| Crystal | Symmetry | Theory | Density [g/cm³] | Energy above competing phases [meV/atom] | Cohesive energy [eV/atom] | States at Fermi level [per eV per atom] |
|---|---|---|---|---|---|---|
| LaAuSb | P6₃mc | DFT (r2SCAN) | 9.26 | 81 | 4.34 | 0.43 |